PBEsol on HSE06 geometries predicts that a defect pair of a Ca-for-Al substitution and an Y-for-Al substitution in Al1 N1 (charge +1, spin 1, about Cs symmetry, nucleus: Al with 4 N at 1.86 to 1.90 Å, 1.9 Å from the atom with the most spin, mean of 2 alike) (remark: the isotropic part lacks core polarization) has a ²⁷Al Fermi contact coupling A_iso of -9.17 MHz and an axial part b of the aluminum-27 hyperfine interaction (A∥ = A_iso + 2b) of 0.26 MHz.